First-principles data

crystal	space group	case	method	remark	result
Zn$_{2}$SbI	I-42d	lithium incorporated on the zinc sublattice	derived from HSE06, and from the study of a defect (r²SCAN+rVV10, against HSE06's band edges)	-	energy distance of the dopant acceptor level from the valence or conduction band edge, whichever is closer 0.68 eV
CaLaGe$_{3}$(170) surface	Cmcm	-	PBEsol	-	surface energy 0.7 J/m2
Zr7TaNi8As8	Pm	-	r2SCAN	-	formation energy from the elements -0.9 eV per atom
ordered Hf$_{1.5}$Zr$_{1.5}$O$_{5}$Se	Pc	-	r2SCAN	-	incompressibility 175 GPa
CaPaBi$_{2}$	R-3m	-	r2SCAN	-	incompressibility 47 GPa
Ag$_{8}$Ru$_{8}$O$_{27}$(010) surface	Pm	-	r2SCAN	-	surface energy 0.6 J/m2
Pd2CuAg	P4/mmm	(102) surface	RPA, on RPBE's structures	relaxed again to a volume 8% larger than its try's	ΔE_O* (RPA) 1.09 eV
Co3NiAlSi3	Pm	-	r2SCAN	-	incompressibility 181 GPa